tetragonal LiBeAs (lithium beryllium arsenide) [P4/nmm, No. 129], +0.75% equibiaxial strain in (110)
functional: DFT-PBE
strain normal to the (110) plane: -0.732 %

tetragonal Ba2ZrPbO6 (barium zirconium lead oxide) [P4/mmm, No. 123], +1% equibiaxial strain in (110)
functional: DFT-PBE
strain normal to the (110) plane: -0.590 %

tetragonal Hg4ZnTe5 (mercury zinc telluride) [I-4m2, No. 119], +1.5% equibiaxial strain in (110)
functional: DFT-PBE
strain normal to the (110) plane: -1.959 %

tetragonal BaFe2PAs [I4mm, No. 107], -1.5% equibiaxial strain in (110)
functional: DFT-PBEsol
strain normal to the (110) plane: 0.829 %